MgInSi (P2<sub>1</sub>/c, no. 14)
functional: r2SCAN
density: 4.20 g/cm³
energy above competing phases: 65 meV/atom
cohesive energy: 2.97 eV/atom
states at Fermi level: 0.27 per eV per atom

K<sub>2</sub>RuO<sub>2</sub> (I4/mmm, no. 139)
functional: r2SCAN
density: 3.22 g/cm³
cohesive energy: 3.73 eV/atom
states at Fermi level: 0.233 per eV per atom

Cu<sub>4</sub>MgSc<sub>4</sub>Ti<sub>2</sub>S<sub>12</sub> (R-3m, no. 166)
functional: r2SCAN
density: 3.70 g/cm³
energy above competing phases: 92 meV/atom
cohesive energy: 4.87 eV/atom
states at Fermi level: 0.28 per eV per atom

Li3Sc5W12Si16 (P1)
functional: PBEsol
density: 8.86 g/cm³
energy above competing phases: 30 meV/atom
states at Fermi level: 0.35 per eV per atom

Fe7V3O16 (Cm)
functional: r2SCAN+U
density: 4.76 g/cm³
energy above competing phases: 68 meV/atom

B (R-3m, no. 166)
functional: r2SCAN
density: 2.46 g/cm³
cohesive energy: 6.01 eV/atom
states at Fermi level: 0.112 per eV per atom
lab value: B (black): density 2.34 g/cm³; B (α, R-3m): cohesive energy 562.7 kJ/mol (298.15 K, enthalpy of atomisation at 298 K)

Ni<sub>6</sub>Ir (C2, no. 5)
functional: r2SCAN
density: 11.55 g/cm³
energy above competing phases: 0 meV/atom
cohesive energy: 5.01 eV/atom
states at Fermi level: 0.92 per eV per atom

Au<sub>2</sub>SbSe<sub>3</sub> (P1, no. 1)
functional: r2SCAN+rVV10
density: 8.23 g/cm³
energy above competing phases: 71 meV/atom
cohesive energy: 3.18 eV/atom
states at Fermi level: 0.05 per eV per atom

SrCu<sub>2</sub>Sn<sub>2</sub>Bi<sub>4</sub> (Cmmm, no. 65)
functional: r2SCAN
density: 8.59 g/cm³
energy above competing phases: 167 meV/atom
cohesive energy: 2.87 eV/atom
states at Fermi level: 0.41 per eV per atom

Bi<sub>2</sub>PdHfO<sub>6</sub> (P1, no. 1)
functional: r2SCAN+rVV10
density: 9.13 g/cm³
energy above competing phases: 85 meV/atom
cohesive energy: 5.21 eV/atom

Y<sub>3</sub>Fe<sub>7</sub>Os<sub>2</sub> (R-3m, no. 166)
functional: r2SCAN
density: 8.84 g/cm³
energy above competing phases: 112 meV/atom
cohesive energy: 5.12 eV/atom
states at Fermi level: 0.53 per eV per atom

Gd<sub>2</sub>NF<sub>3</sub> (Ibam, no. 72)
functional: r2SCAN
density: 6.90 g/cm³
energy above competing phases: 70 meV/atom
cohesive energy: 6.05 eV/atom

HfGeAs2 (P4/nmm)
functional: r2SCAN+rVV10
density: 8.52 g/cm³
cohesive energy: 4.75 eV/atom
states at Fermi level: 0.216 per eV per atom

MnRh<sub>3</sub>Sb<sub>4</sub> (P2<sub>1</sub>/m, no. 11)
functional: r2SCAN+rVV10
density: 8.91 g/cm³
energy above competing phases: 88 meV/atom
cohesive energy: 4.44 eV/atom
states at Fermi level: 0.33 per eV per atom

Fe2TiO5 (Cmc21)
functional: r2SCAN+U
density: 3.05 g/cm³
energy above competing phases: 174 meV/atom
lab value: Fe2TiO5 (pseudobrookite, Cmcm): density 4.39 g/cm³ (mineral specific gravity)

BaSiBi<sub>2</sub> (P4/mmm, no. 123)
functional: r2SCAN
density: 7.17 g/cm³
energy above competing phases: 315 meV/atom
cohesive energy: 3.10 eV/atom
states at Fermi level: 0.72 per eV per atom

Mn<sub>2</sub>CrSbS<sub>6</sub> (P1, no. 1)
functional: r2SCAN+rVV10
density: 3.88 g/cm³
energy above competing phases: 68 meV/atom
cohesive energy: 3.94 eV/atom
states at Fermi level: 0.15 per eV per atom

In<sub>2</sub>HfO<sub>5</sub> (P2<sub>1</sub>/c, no. 14)
functional: r2SCAN
density: 8.16 g/cm³
energy above competing phases: 88 meV/atom
cohesive energy: 5.67 eV/atom

Sb2SeBr (R-3m)
functional: r2SCAN+D4
density: 5.28 g/cm³
energy above competing phases: 50 meV/atom

MgB<sub>12</sub>H<sub>9</sub> (P-3m1, no. 164)
functional: r2SCAN
density: 1.16 g/cm³
energy above competing phases: -15 meV/atom
cohesive energy: 4.68 eV/atom

InSn3Sb (Cm)
functional: r2SCAN+rVV10
density: 7.26 g/cm³
energy above competing phases: 114 meV/atom
cohesive energy: 3.13 eV/atom
states at Fermi level: 0.42 per eV per atom

AlV<sub>14</sub>N<sub>15</sub> (R-3m, no. 166)
functional: r2SCAN
density: 6.21 g/cm³
energy above competing phases: 34 meV/atom
cohesive energy: 6.03 eV/atom
states at Fermi level: 0.12 per eV per atom

CdZnGe2As4 (I-42m)
functional: r2SCAN+rVV10
density: 5.47 g/cm³
energy above competing phases: 56 meV/atom
cohesive energy: 3.04 eV/atom
states at Fermi level: 0.05 per eV per atom

Cs4Na2Cu4CoAlF24 (P1, #1)
functional: r2SCAN+U
density: 4.24 g/cm³
energy above competing phases: -5 meV/atom